CsHS2O7 [P-1], N substituting for O (site 7 of 7), 1 in 28 by r²SCAN → total magnetization of the cell 1 μ_B, maximum atom-resolved spin moment 0.536 μ_B
cesium bromide [P6₃/mmc], (10-10) facet, d_slab = 12.9 Å by GGA-PBEsol → surface energy 0.14 J/m2
MnAuAg [I4mm], (100) facet, d_slab = 8.3 Å by GGA-PBEsol → surface energy 1.56 J/m2
V4Rh [C2/m], (001) surface, 13.1 Å film by HSE → DOS within ~0.2 eV of EF 0.660 states/eV per atom
WMo₃ [Pm-3n], neutral antisite tungsten on the molybdenum sublattice (W(Mo)), W-rich limit, 32-atom supercell by HSE (remark: doubtful: it includes the strain energy of another functional's geometry) → defect formation enthalpy ΔHf 0.15 eV
MgSnF6 [R-3], (11-20) surface, 8.0 Å film by HSE12 (remark: doubtful: it includes the strain energy of another functional's geometry) → surface energy 0.75 J/m2
Mg3Y2Au4 [P-3m1], (10-10) surface, 4.1 Å film by PET-OMAD-S (machine-learned potential) → surface energy 1.09 J/m2
V2MnPd6 [C2/m], (001) surface, 7.7 Å film by TM → vacuum work function 4.58 eV
TiRuO₃ [P2₁/m], (010) facet, d_slab = 11.0 Å by r²SCAN → calculated lowest direct band-gap energy E_dir 0.421 eV
MgHfTi2O7 [C2], F substituting for O (site 1 of 4), 1 in 21 by WC → total magnetization of the cell 1 μ_B, maximum atom-resolved spin moment 0.634 μ_B
BaIn₂Te₄ [I422] by HSE → lattice constant a 8.667 Å, lattice constant c 7.146 Å, crystal density 5.429 g cm⁻³, mean nearest-neighbor separation 2.933 Å, shortest interatomic distance 2.812 Å
LiAuP₂ [C2/m] by r2SCAN+SOC → CBM effective mass 0.20 mₑ